Simulation summary

| formula | space group | system | functional | remark | result |
|---|---|---|---|---|---|
| LuTaS2Se2 | Pm | - | r2SCAN+D3(BJ) | doubtful: the gap is so narrow that the bands may be crossed or inverted | calculated bandgap energy 0.1 eV |
| Pb₂Si₃CGe₄ | R3m | at 1.5 GPa | DFT-PBEsol | - | (V − V0)/V0 -2.263 % |